an O vacancy with added F near the interface of amorphous SiO2 on amorphous InGaZnO4 (model 2), 6.4 Å into the amorphous InGaZnO4 from interface 2; hybrid DFT (HSE06) (remark: one site in one model; includes a wider rearrangement of the stack; a lower structure may be missing; not checked against measurements); F binding energy with EF at the valence band edge of a-InGaZnO4 (free-atom reference, positive = bound): 1.81 eV; F binding energy with EF at midgap of a-InGaZnO4 (free-atom reference, positive = bound): 3.12 eV; E_bind of F (isolated-atom reference, positive = stable against loss of the atom), EF at the amorphous InGaZnO4 CBM: 4.43 eV
regular Si-Si bond with added F near the interface of nitrided SiO2 on Si(001), Si side of interface 1, d = 1.2 Å; DFT (r2SCAN) (remark: one site in one model; the defect moves or rebonds away from this site; not checked against measurements); F binding energy at fixed charge state q = 0 (free-atom reference, positive = bound): 4.11 eV
W replacing Ga, plus added F, near the interface of an amorphous Al2O3 layer on amorphous InGaZnO4, depth in a-InGaZnO4 = 6.7 Å, relative to interface 1; DFT (r2SCAN) (remark: one site in one model; includes a wider rearrangement of the stack; not checked against measurements); F binding energy with EF at the valence band edge of a-InGaZnO4 (free-atom reference, positive = bound): 2.69 eV; F binding energy with EF at midgap of a-InGaZnO4 (free-atom reference, positive = bound): 3.44 eV; E_bind of F (isolated-atom reference, positive = stable against loss of the atom), EF at the amorphous InGaZnO4 CBM: 4.20 eV
regular C-C bond with added F near the interface of SiO2 on the polar faces of 4H-SiC (model 4), at a depth of 1.1 Å in 4H-SiC, measured from interface 1 between its Si face (0001) and SiO2; DFT (r2SCAN) (remark: one site in one model; the passivant doesn't stay bonded at the defect; the defect moves or rebonds away from this site; not checked against measurements); F binding energy at fixed charge state q = 0 (free-atom reference, positive = bound): 2.20 eV; binding energy relative to an isolated F atom (positive if bound) with the Fermi level at the 4H-SiC valence band maximum: 3.26 eV
O vacancy with added F near the amorphous HfO2/amorphous In2O3 interface, depth in a-HfO2 = 0.0 Å, relative to interface 1; DFT (r2SCAN) (remark: one site in one model; a lower structure may be missing; not checked against measurements); F binding energy with EF at the valence band edge of a-In2O3 (free-atom reference, positive = bound): 4.05 eV; F binding energy with EF at midgap of a-In2O3 (free-atom reference, positive = bound): 4.61 eV; E_bind of F (isolated-atom reference, positive = stable against loss of the atom), EF at the amorphous In2O3 CBM: 5.17 eV